Relaxed structures from a DFT study of these cases:
- an O vacancy with 2 N in place of 2 O beside it near the interface of monoclinic HfO2(001) on amorphous SiO2
- an O vacancy near the interface of monoclinic HfO2(001) on amorphous SiO2

They can include metastable forms and reference structures, such as a clean host or a free molecule. Learned potentials proposed many of the starting structures, and made any amorphous part.

A periodic cell (Hf50N2O175Si39), relaxed in HSE06:
266
Lattice="11.4649 0 0 0.1224 11.5557 0 0 0 26.6217" pbc="T T T"
O 10.506 1.842 0.129
O 0.533 4.091 0.066
O 2.879 8.642 0.076
O 7.952 8.839 0.126
O 3.468 11.336 0.107
O 1.165 6.755 0.184
O 6.202 4.161 0.352
O 2.81 2.312 0.524
O 9.64 5.317 0.521
O 0.603 9.326 0.489
O 7.471 0.269 0.65
Hf 5.706 11.415 0.708
O 5.452 7.047 0.784
Hf 3.544 6.793 0.976
Hf 10.02 9.022 0.981
Hf 0.805 2.244 1.231
Hf 7.8 4.487 1.297
Hf 9.145 0.791 1.431
Hf 4.76 3.194 1.399
Hf 0.151 5.606 1.585
Hf 2.426 10.103 1.552
Hf 6.841 7.992 1.699
O 1.222 0.324 1.788
O 3.665 4.906 1.784
O 8.344 2.683 1.856
O 5.898 9.743 1.924
O 10.652 7.365 2.018
O 5.5 1.457 2.379
O 10.155 10.696 2.415
O 0.939 3.793 2.546
O 7.772 6.176 2.494
O 3.315 8.377 2.577
O 10.851 1.757 2.741
O 8.643 8.673 2.747
O 1.726 6.288 2.801
O 3.888 10.968 2.797
O 6.345 4.019 2.88
O 3.574 2.852 3.239
O 10.351 5.125 3.231
O 8.176 0.557 3.323
O 1.269 9.74 3.265
O 5.912 7.578 3.517
Hf 0.24 0.007 3.656
Hf 7.188 2.294 3.734
Hf 2.663 4.624 3.696
Hf 9.526 6.977 3.734
Hf 4.873 9.356 3.769
Hf 4.015 1.057 4.049
Hf 1.806 7.945 4.141
Hf 8.695 10.296 4.129
Hf 10.889 3.36 4.162
Hf 6.357 5.695 4.214
O 1.978 0.785 4.418
O 8.889 3.056 4.536
O 4.364 5.375 4.516
O 6.691 10.016 4.502
O 11.267 7.564 4.577
O 5.907 1.31 5.073
O 1.34 3.646 5.094
O 8.258 5.932 5.15
O 10.578 10.557 5.06
O 3.686 8.247 5.183
O 11.178 1.465 5.307
O 2.112 6.09 5.409
O 8.995 8.38 5.407
O 4.425 10.72 5.38
O 6.653 3.772 5.47
O 3.647 2.059 5.919
O 1.409 8.997 5.916
O 10.539 4.379 5.975
O 8.319 11.268 5.979
O 6.001 6.599 6.086
Hf 1.631 1.743 6.262
Hf 6.327 10.938 6.345
Hf 8.529 4.052 6.401
Hf 3.977 6.353 6.396
Hf 10.898 8.643 6.357
Hf 9.947 0.428 6.726
Hf 5.364 2.719 6.772
Hf 0.814 5.102 6.778
Hf 7.748 7.34 6.839
Hf 3.157 9.649 6.771
O 8.967 2.211 7.144
O 2.217 11.456 7.057
O 4.443 4.525 7.181
O 11.368 6.892 7.243
O 6.758 9.106 7.161
O 6.261 1.022 7.722
O 1.698 3.382 7.689
O 10.934 10.292 7.658
O 0.158 1.317 7.84
O 8.622 5.651 7.805
O 4.062 7.948 7.809
O 2.505 5.919 8.036
O 4.838 10.495 7.99
O 7.085 3.599 8.139
O 9.399 8.206 8.084
O 2.05 9.285 8.507
O 8.937 0.104 8.611
O 4.315 2.389 8.59
O 11.21 4.772 8.597
O 6.718 7.01 8.745
Hf 1.13 11.111 8.848
Hf 7.971 1.856 8.978
Hf 3.402 4.208 8.979
Hf 5.723 8.789 9.012
Hf 10.279 6.543 9.096
Hf 0.229 2.932 9.265
Hf 4.761 0.551 9.356
Hf 7.169 5.2 9.542
Hf 2.562 7.552 9.466
Hf 9.449 9.829 9.454
O 2.768 0.185 9.729
O 9.697 2.535 9.79
O 7.436 9.56 9.776
O 5.154 4.828 9.934
O 0.581 7.158 9.955
O 11.35 10.125 10.236
O 6.686 0.8 10.335
O 0.454 1.073 10.296
O 2.088 3.161 10.264
O 9.014 5.497 10.453
O 4.484 7.699 10.459
O 2.89 5.586 10.618
O 5.162 10.184 10.617
O 7.448 3.263 10.849
O 9.779 7.997 10.788
O 2.203 8.841 11.096
O 4.448 1.532 11.168
O 11.363 3.899 11.16
O 9.076 10.79 11.309
Hf 2.28 1.328 11.443
O 6.74 6.09 11.543
Hf 9.436 3.534 11.648
Hf 4.75 5.902 11.662
Hf 0.213 8.319 11.7
Hf 7.135 10.399 11.687
Hf 10.714 0.3 11.777
Hf 6.207 2.041 11.93
Hf 1.611 4.604 12.031
Hf 3.88 9.405 12.041
Hf 8.457 6.969 12.365
O 7.488 8.667 12.399
O 1.504 6.828 12.495
O 2.917 11.112 12.51
O 5.255 3.801 12.653
N 0.838 0.931 12.801
N 9.5 1.824 12.76
O 2.712 2.969 12.753
O 0.121 10.137 12.765
O 7.28 0.615 13.081
O 9.283 4.91 13.126
O 10.51 7.058 13.147
O 4.049 7.629 13.065
O 5.46 10.508 13.16
O 3.316 5.362 13.264
Si 1.47 10.987 13.456
Si 4.092 3.103 13.579
O 0.435 4.749 13.593
Si 2.695 6.844 13.604
O 4.825 1.571 13.693
Si 10.571 5.568 13.928
O 2.088 9.346 13.862
Si 8.681 0.996 13.992
Si 5.063 0.031 14.341
O 8.061 6.884 14.352
O 9.665 11.246 14.575
O 3.866 3.523 15.075
O 2.061 7.199 15.067
O 1.438 11.446 15.073
O 3.942 11.029 15.159
O 8.145 1.795 15.333
Si 1.499 8.735 15.27
O 11.368 9.059 15.336
O 6.147 0.251 15.498
O 10.451 5.43 15.532
O 8.787 9.078 15.62
Si 10.068 10.033 15.649
Si 8.122 7.606 15.771
Si 2.628 11.005 16.073
Si 6.867 1.454 16.296
O 6.656 7.801 16.405
O 5.966 2.797 16.472
Si 4.564 3.616 16.513
O 2.256 9.473 16.504
O 4.72 5.191 16.804
O 8.911 6.815 16.969
Si 10.205 5.869 17.063
O 10.294 10.61 17.151
O 2.771 0.376 17.334
O 3.487 2.97 17.505
O 11.498 6.708 17.587
O 4.466 7.761 17.634
O 7.138 0.847 17.771
Si 5.987 8.345 17.755
O 6.256 9.932 17.826
Si 4.096 6.201 17.913
O 2.514 6.006 18.032
O 10.009 4.666 18.169
Si 2.919 1.679 18.261
Si 1.132 6.41 18.74
Si 7.046 11.062 18.685
O 1.447 1.989 18.8
Si 10.136 10.663 18.768
O 8.548 10.626 19.13
O 6.54 7.749 19.172
O 10.754 0.445 19.284
O 4.822 5.753 19.284
O 3.996 1.386 19.399
O 1.365 7.71 19.649
O 10.864 9.441 19.56
Si 10.647 4.405 19.667
O 0.59 5.205 19.674
Si 0.316 1.545 19.859
O 6.081 11.293 19.97
O 10.891 2.867 20.075
Si 6.028 6.497 20.051
O 7.263 5.501 20.283
Si 0.726 8.981 20.381
O 1.847 10.158 20.398
Si 4.825 0.715 20.593
O 9.7 4.954 20.856
O 1.113 0.993 21.182
O 5.712 1.83 21.338
O 3.663 0.031 21.529
Si 8.237 5.059 21.493
O 5.403 6.891 21.502
Si 2.182 11.26 21.547
O 0.419 8.612 21.943
O 5.16 4.262 21.988
O 7.673 3.626 22.069
Si 6.168 3.033 22.289
Si 4.995 5.761 22.584
O 8.234 6.222 22.642
O 1.71 10.615 22.979
O 3.513 5.877 23.151
Si 0.713 9.36 23.355
O 6.006 2.426 23.795
O 5.979 5.88 23.861
Si 7.384 6.632 23.973
O 10.765 9.834 23.956
O 7.12 8.192 24.262
O 10.135 0.712 24.356
O 11.224 2.991 24.437
O 1.728 4.631 24.381
O 1.318 8.426 24.545
O 8.277 10.431 24.523
O 3.524 1.43 24.595
Si 3.226 5.16 24.583
O 10.739 5.516 24.764
Si 9.805 10.779 24.82
Si 4.816 2.415 24.871
O 4.18 3.888 24.912
Si 0.339 4.358 25.078
Si 11.097 1.621 25.231
O 8.171 6.039 25.26
Si 7.281 9.421 25.318
O 1.14 1.098 25.7
O 3.445 6.175 25.759
Si 9.694 6.225 25.767
O 5.952 10.2 25.75
Si 2.779 1.106 25.996
O 10.147 7.731 26.013
Si 1.381 8.232 26.155
O 5.242 1.838 26.348
O 9.977 10.771 26.436

A periodic cell (Hf50N2O175Si39), relaxed in HSE06:
266
Lattice="11.4649 0 0 0.1224 11.5557 0 0 0 26.6217" pbc="T T T"
O 10.511 1.828 0.123
O 0.532 4.085 0.064
O 2.874 8.643 0.07
O 7.946 8.825 0.113
O 3.468 11.331 0.103
O 1.168 6.75 0.185
O 6.197 4.162 0.354
O 2.804 2.306 0.522
O 9.634 5.31 0.513
O 0.597 9.32 0.486
O 7.466 0.255 0.649
Hf 5.701 11.403 0.708
O 5.449 7.039 0.767
Hf 3.543 6.791 0.961
Hf 10.012 9.015 0.973
Hf 0.803 2.239 1.23
Hf 7.798 4.48 1.295
Hf 9.141 0.784 1.424
Hf 4.757 3.193 1.411
Hf 2.42 10.097 1.548
Hf 0.147 5.6 1.583
Hf 6.834 7.982 1.69
O 1.219 0.319 1.786
O 8.338 2.675 1.849
O 3.656 4.908 1.78
O 5.889 9.73 1.917
O 10.645 7.357 2.01
O 5.495 1.449 2.388
O 10.15 10.688 2.406
O 0.932 3.786 2.546
O 7.764 6.168 2.491
O 3.306 8.367 2.569
O 10.847 1.749 2.74
O 8.635 8.665 2.731
O 1.71 6.279 2.81
O 3.883 10.96 2.791
O 6.337 4.009 2.879
O 3.562 2.846 3.235
O 10.344 5.118 3.226
O 8.172 0.551 3.314
O 1.266 9.734 3.263
O 5.899 7.567 3.506
Hf 0.237 0.001 3.654
Hf 7.182 2.283 3.731
Hf 2.652 4.619 3.699
Hf 9.517 6.97 3.724
Hf 4.863 9.346 3.764
Hf 4.009 1.051 4.046
Hf 1.799 7.939 4.141
Hf 8.687 10.287 4.115
Hf 10.883 3.355 4.161
Hf 6.345 5.687 4.212
O 1.973 0.771 4.426
O 8.883 3.053 4.528
O 4.354 5.362 4.52
O 6.679 10.012 4.487
O 11.259 7.564 4.567
O 5.898 1.304 5.07
O 1.334 3.64 5.098
O 8.248 5.925 5.145
O 10.569 10.552 5.051
O 3.677 8.243 5.181
O 11.178 1.463 5.309
O 2.104 6.084 5.417
O 8.982 8.374 5.385
O 4.414 10.716 5.374
O 6.645 3.767 5.471
O 3.638 2.064 5.908
O 1.399 8.996 5.918
O 10.532 4.37 5.975
O 8.308 11.262 5.955
O 5.987 6.593 6.077
Hf 1.627 1.74 6.269
Hf 10.883 8.631 6.346
Hf 6.317 10.934 6.332
Hf 8.523 4.044 6.398
Hf 3.966 6.349 6.401
Hf 9.934 0.421 6.709
Hf 5.353 2.717 6.768
Hf 0.805 5.089 6.788
Hf 7.741 7.327 6.826
Hf 3.146 9.65 6.772
O 8.951 2.203 7.124
O 6.738 9.09 7.138
O 2.225 11.466 7.085
O 4.441 4.527 7.196
O 11.351 6.874 7.223
O 6.244 1.02 7.708
O 1.696 3.37 7.702
O 10.928 10.286 7.652
O 8.61 5.639 7.803
O 4.044 7.949 7.807
O 0.147 1.306 7.858
O 9.386 8.197 8.037
O 4.83 10.494 7.98
O 2.502 5.921 8.052
O 7.073 3.585 8.153
O 8.9 0.091 8.545
O 2.042 9.291 8.517
O 4.285 2.379 8.573
O 11.212 4.754 8.607
O 6.695 6.986 8.735
Hf 1.113 11.117 8.866
Hf 7.973 1.843 8.971
Hf 3.393 4.208 8.987
Hf 5.711 8.773 8.985
Hf 10.264 6.531 9.085
Hf 4.764 0.557 9.338
Hf 0.221 2.911 9.287
Hf 9.438 9.827 9.399
Hf 2.524 7.565 9.481
Hf 7.166 5.186 9.554
O 7.427 9.532 9.732
O 2.77 0.134 9.787
O 9.688 2.561 9.753
O 0.578 7.148 9.907
O 5.14 4.811 9.966
O 11.329 10.12 10.216
O 6.652 0.807 10.309
O 2.098 3.14 10.283
O 0.444 1.043 10.357
O 9 5.484 10.458
O 4.46 7.711 10.476
O 2.875 5.582 10.638
O 5.173 10.19 10.585
O 9.744 7.964 10.712
O 7.457 3.243 10.876
O 4.429 1.572 11.14
O 2.18 8.922 11.144
O 11.386 3.881 11.186
O 9.015 10.912 11.151
Hf 2.287 1.33 11.414
O 6.712 6.089 11.547
Hf 7.154 10.394 11.632
Hf 9.464 3.457 11.663
Hf 4.728 5.922 11.661
Hf 0.123 8.3 11.706
Hf 10.72 0.05 11.875
Hf 6.191 2.048 11.924
Hf 3.883 9.474 11.99
Hf 1.619 4.608 12.069
Hf 8.45 6.942 12.346
O 7.577 8.678 12.349
O 1.479 6.857 12.509
O 5.229 3.762 12.696
O 11.039 9.84 12.731
O 3.233 11.306 12.68
N 0.881 0.768 12.845
N 9.582 1.761 12.765
O 2.699 2.946 12.792
O 7.291 0.671 13.073
O 9.263 4.818 13.141
O 10.467 6.968 13.117
O 3.987 7.766 13.089
O 5.599 10.458 13.131
O 3.319 5.449 13.298
Si 4.094 3.016 13.614
O 0.442 4.731 13.622
Si 2.669 6.924 13.604
O 4.835 1.502 13.743
Si 1.94 11.345 13.743
Si 10.54 5.505 13.922
O 1.908 9.703 13.948
Si 8.686 1.051 14.002
O 8.031 6.861 14.335
Si 5.328 11.503 14.336
O 9.613 11.31 14.66
O 2.031 7.435 15.021
O 3.841 3.49 15.089
O 4.235 10.718 15.239
O 1.944 0.379 15.264
O 8.162 1.908 15.32
Si 1.444 8.937 15.321
O 6.275 0.263 15.485
O 10.425 5.396 15.528
O 11.333 9.201 15.471
O 8.738 9.077 15.587
Si 8.103 7.594 15.746
Si 9.968 10.084 15.704
Si 3.015 11.038 16.239
Si 6.91 1.501 16.296
O 6.643 7.771 16.403
O 5.956 2.805 16.484
Si 4.552 3.622 16.517
O 2.235 9.646 16.558
O 4.696 5.205 16.768
O 8.919 6.832 16.947
Si 10.204 5.878 17.046
O 10.129 10.647 17.22
O 3.356 0.303 17.526
O 3.493 2.983 17.539
O 11.508 6.718 17.543
O 4.474 7.779 17.651
O 7.168 0.873 17.77
Si 6.008 8.339 17.758
O 6.298 9.923 17.816
Si 4.108 6.211 17.9
O 2.524 6.037 18.023
O 10.017 4.69 18.166
Si 3.051 1.674 18.346
O 1.479 1.705 18.659
Si 1.134 6.452 18.71
Si 7.014 11.095 18.683
Si 10.054 10.678 18.839
O 4.858 5.726 19.246
O 6.565 7.728 19.168
O 8.478 10.665 19.247
O 10.698 0.444 19.353
Si 10.686 4.418 19.644
O 1.352 7.765 19.6
O 10.808 9.444 19.591
O 3.97 1.674 19.651
O 0.598 5.266 19.666
Si 0.358 1.499 19.809
O 5.958 11.347 19.884
O 11.035 2.886 19.97
Si 6.056 6.463 20.032
O 7.294 5.468 20.275
Si 0.696 8.999 20.378
O 1.809 10.183 20.393
Si 4.816 0.765 20.67
O 9.73 4.891 20.858
O 1.145 1.023 21.166
O 3.658 0.005 21.548
O 5.812 1.728 21.484
Si 8.268 5.039 21.492
O 5.414 6.839 21.479
Si 2.172 11.267 21.552
O 0.422 8.601 21.938
O 5.192 4.205 21.99
O 7.715 3.617 22.101
Si 6.224 3.009 22.352
Si 5.013 5.712 22.567
O 8.256 6.222 22.623
O 1.684 10.621 22.977
O 3.529 5.831 23.13
Si 0.701 9.353 23.351
O 5.999 5.855 23.839
O 6.062 2.468 23.881
O 10.747 9.819 23.943
Si 7.395 6.626 23.953
O 7.116 8.183 24.246
O 10.137 0.702 24.348
O 11.227 2.982 24.434
O 1.73 4.626 24.379
O 1.311 8.425 24.541
O 8.266 10.427 24.515
O 3.551 1.433 24.603
Si 3.228 5.156 24.578
O 10.743 5.508 24.759
Si 9.796 10.771 24.811
Si 4.832 2.427 24.908
O 4.178 3.89 24.945
Si 0.341 4.349 25.075
Si 11.102 1.609 25.224
O 8.177 6.035 25.242
Si 7.273 9.411 25.307
O 1.147 1.087 25.684
O 3.442 6.197 25.732
O 5.946 10.191 25.746
Si 9.696 6.218 25.759
Si 2.783 1.103 25.992
O 10.15 7.723 26.006
Si 1.377 8.227 26.151
O 5.241 1.836 26.381
O 9.97 10.762 26.426

A periodic cell (Hf50N2O175Si39, charge -1, net moment 1 μB), relaxed in HSE06:
266
Lattice="11.4649 0 0 0.1224 11.5557 0 0 0 26.6217" pbc="T T T"
O 10.503 1.834 0.103
O 0.527 4.09 0.052
O 2.876 8.655 0.087
O 7.939 8.839 0.103
O 3.461 11.336 0.091
O 1.179 6.745 0.207
O 6.168 4.169 0.32
O 2.784 2.311 0.508
O 9.631 5.305 0.518
O 0.587 9.318 0.509
O 7.457 0.261 0.626
Hf 5.688 11.414 0.696
O 5.448 7.036 0.754
Hf 3.542 6.795 0.958
Hf 9.997 9.023 0.977
Hf 0.787 2.242 1.224
Hf 7.766 4.493 1.266
Hf 9.126 0.797 1.413
Hf 4.736 3.204 1.401
Hf 0.132 5.598 1.59
Hf 2.409 10.109 1.556
Hf 6.82 7.996 1.683
O 1.201 0.327 1.774
O 8.316 2.688 1.814
O 3.627 4.914 1.759
O 5.861 9.739 1.889
O 10.627 7.361 1.999
O 5.474 1.453 2.361
O 10.13 10.697 2.392
O 0.912 3.785 2.538
O 7.745 6.175 2.468
O 3.287 8.366 2.564
O 10.823 1.754 2.728
O 8.617 8.675 2.716
O 6.309 4.02 2.84
O 1.685 6.279 2.815
O 3.866 10.97 2.777
O 3.547 2.861 3.22
O 10.331 5.129 3.224
O 8.154 0.567 3.292
O 1.253 9.749 3.264
O 5.886 7.585 3.49
Hf 0.215 0.012 3.653
Hf 7.157 2.299 3.707
Hf 2.627 4.628 3.701
Hf 9.497 6.98 3.718
Hf 4.84 9.358 3.756
Hf 3.98 1.062 4.035
Hf 1.775 7.944 4.14
Hf 8.662 10.303 4.109
Hf 10.861 3.362 4.16
Hf 6.321 5.696 4.194
O 1.944 0.793 4.403
O 8.858 3.067 4.495
O 4.329 5.385 4.488
O 6.654 10.038 4.456
O 11.232 7.573 4.557
O 5.87 1.325 5.034
O 10.548 10.567 5.038
O 1.312 3.654 5.09
O 8.225 5.943 5.12
O 3.65 8.264 5.159
O 11.157 1.477 5.311
O 4.384 10.736 5.347
O 6.617 3.788 5.413
O 2.081 6.095 5.408
O 8.958 8.393 5.365
O 3.605 2.067 5.888
O 1.367 8.992 5.911
O 8.282 11.277 5.933
O 10.504 4.382 5.955
O 5.962 6.601 6.05
Hf 1.6 1.743 6.274
Hf 10.854 8.64 6.345
Hf 6.282 10.963 6.314
Hf 8.49 4.06 6.37
Hf 3.937 6.362 6.392
Hf 9.904 0.429 6.712
Hf 5.322 2.75 6.738
Hf 0.778 5.09 6.789
Hf 7.709 7.35 6.808
Hf 3.111 9.666 6.76
O 2.164 11.465 7.045
O 8.918 2.215 7.083
O 6.706 9.116 7.095
O 4.393 4.546 7.161
O 11.33 6.882 7.216
O 10.886 10.289 7.64
O 6.203 1.049 7.656
O 1.664 3.365 7.694
O 8.578 5.653 7.769
O 4.004 7.963 7.766
O 0.114 1.306 7.888
O 4.786 10.519 7.937
O 2.462 5.919 8.041
O 9.358 8.203 8.022
O 7.029 3.616 8.061
O 8.858 0.106 8.525
O 4.259 2.423 8.527
O 2.014 9.312 8.508
O 11.181 4.748 8.583
O 6.667 7.021 8.685
Hf 7.922 1.868 8.924
Hf 5.673 8.806 8.949
Hf 1.082 11.134 8.883
Hf 3.341 4.215 8.993
Hf 10.24 6.536 9.073
Hf 4.668 0.6 9.316
Hf 0.211 2.914 9.314
Hf 9.403 9.84 9.396
Hf 7.118 5.212 9.492
Hf 2.485 7.572 9.471
O 2.689 0.236 9.708
O 9.655 2.568 9.709
O 7.396 9.546 9.699
O 5.102 4.85 9.911
O 0.535 7.119 9.922
O 6.581 0.862 10.239
O 11.292 10.137 10.21
O 2.046 3.193 10.299
O 8.96 5.492 10.409
O 4.441 7.731 10.391
O 0.409 1.043 10.456
O 5.154 10.231 10.512
O 2.841 5.627 10.645
O 7.394 3.304 10.697
O 9.704 7.97 10.704
O 4.329 1.655 11.076
O 2.127 8.834 11.127
O 8.956 10.938 11.129
O 11.304 3.952 11.153
O 6.694 6.115 11.51
Hf 2.214 1.203 11.607
Hf 9.37 3.549 11.561
Hf 4.703 5.943 11.644
Hf 7.08 10.447 11.592
Hf 0.106 8.291 11.727
Hf 6.09 2.175 11.802
Hf 10.654 0.062 11.877
Hf 3.873 9.483 11.914
Hf 1.566 4.614 12.04
Hf 8.413 7.006 12.324
O 7.5 8.72 12.318
O 3.171 11.181 12.355
O 5.105 3.865 12.602
O 1.447 6.877 12.62
N 9.561 1.814 12.668
O 10.921 9.812 12.709
O 2.586 2.944 12.818
O 7.14 0.71 12.897
N 0.757 0.684 13.047
O 4.016 7.707 13.007
O 9.196 4.842 13.109
O 10.435 6.955 13.097
O 5.511 10.467 13.121
O 3.29 5.402 13.285
O 4.763 1.588 13.623
Si 8.22 1.752 13.626
Si 4.013 3.102 13.566
O 0.381 4.704 13.598
Si 2.722 6.898 13.605
Si 10.487 5.488 13.899
Si 5.039 0.032 14.235
O 8.073 6.937 14.332
O 1.614 9.829 14.264
Si 0.858 11.332 14.425
O 3.837 3.496 15.08
O 2.329 7.421 15.087
O 3.949 11.018 15.098
O 10.823 11.034 15.074
O 8.136 1.788 15.263
O 6.132 0.264 15.398
O 10.356 5.315 15.511
Si 1.622 8.818 15.533
O 8.985 9.111 15.533
O 1.532 0.413 15.731
Si 8.238 7.671 15.734
O 11.544 8.643 15.959
Si 10.374 9.781 15.988
Si 6.854 1.423 16.232
Si 2.905 11.127 16.305
O 6.788 7.878 16.404
O 5.949 2.761 16.465
Si 4.558 3.599 16.501
O 2.451 9.606 16.697
O 4.738 5.179 16.76
O 9.031 6.882 16.945
Si 10.233 5.815 17.036
O 0.147 6.511 17.518
O 10.216 10.296 17.503
O 3.421 0.342 17.569
O 3.495 3.006 17.55
O 4.583 7.729 17.639
O 7.19 0.812 17.694
Si 6.093 8.334 17.766
Si 4.189 6.178 17.912
O 6.315 9.92 17.867
O 2.615 6.03 18.129
O 9.99 4.668 18.204
Si 3.059 1.7 18.373
O 1.486 1.706 18.695
Si 1.174 6.366 18.744
Si 7.019 11.111 18.7
Si 10.043 10.593 19.058
O 4.968 5.682 19.238
O 6.653 7.709 19.172
O 10.722 0.383 19.427
O 8.45 10.719 19.366
O 1.261 7.72 19.601
O 3.949 1.745 19.706
Si 10.694 4.377 19.666
O 0.636 5.178 19.698
Si 0.367 1.467 19.84
O 10.714 9.408 19.944
O 5.936 11.412 19.86
O 11.006 2.836 19.99
Si 6.132 6.451 20.037
O 7.364 5.463 20.308
O 1.801 10.115 20.446
Si 0.695 8.92 20.49
Si 4.801 0.797 20.682
O 9.778 4.867 20.91
O 1.163 0.991 21.192
O 5.809 1.725 21.523
Si 8.313 5.023 21.536
O 5.452 6.838 21.467
O 3.786 11.54 21.542
Si 2.182 11.23 21.571
O 5.215 4.212 21.985
O 0.541 8.472 22.044
O 7.735 3.605 22.132
Si 6.235 3.014 22.371
Si 5.027 5.719 22.557
O 8.286 6.205 22.667
O 1.707 10.601 23.009
O 3.539 5.844 23.107
Si 0.739 9.327 23.401
O 6.001 5.859 23.838
O 6.062 2.494 23.903
O 10.768 9.81 23.938
Si 7.396 6.625 23.973
O 7.118 8.186 24.244
O 10.144 0.698 24.329
O 11.243 2.983 24.419
O 1.71 4.679 24.361
O 8.28 10.421 24.494
O 3.539 1.444 24.591
Si 3.217 5.186 24.562
O 1.331 8.413 24.593
O 10.713 5.499 24.756
Si 9.809 10.766 24.798
Si 4.812 2.446 24.906
O 4.145 3.904 24.924
Si 0.334 4.359 25.067
Si 11.103 1.609 25.209
O 8.155 6.039 25.279
Si 7.275 9.424 25.297
O 1.14 1.076 25.667
O 3.442 6.227 25.713
O 5.948 10.21 25.718
Si 9.687 6.218 25.771
Si 2.773 1.105 25.982
O 10.146 7.722 26.005
Si 1.378 8.226 26.193
O 5.217 1.846 26.373
O 9.975 10.761 26.412
